GGA-PBE run on LuTaO4 (space group P2/c), (001) biaxial strain, ε = -3% finished: longest Lu bond length in the first coordination shell = 2.259 angstrom, strain perpendicular to the (001) plane = 1.660 %